First-principles data

## Ag1 Sn1 Y1 (10-10) surface [P6_3mc, #186], t_film = 12.1 Å
DFT-HSE06 results
density of states within about 0.2 eV of the Fermi level: 0.236 states/eV per atom

## MoPt2-type WPt2
DFT-PBEsol results
density of states within about 0.2 eV of the Fermi level: 0.548 states/eV per atom
mean Fermi velocity: 5.702 10⁵ m/s

## Ta1 Ti1 (001) surface [P4/nmm, #129], t_film = 12.9 Å
DFT-r2SCAN results
density of states within about 0.2 eV of the Fermi level: 1.544 states/eV per atom

## Au4 Sc1 (001) surface [I4/m, #87], t_film = 8.1 Å
DFT-PBEsol results
density of states within about 0.2 eV of the Fermi level: 0.547 states/eV per atom